Computed values

Within DFT-HSE06, FrLuSe₂ (R3̄m, no. 166) (+1.6% isotropic strain within the (101̄0) plane) is found to have a calculated minimum direct band gap of 2.525 eV.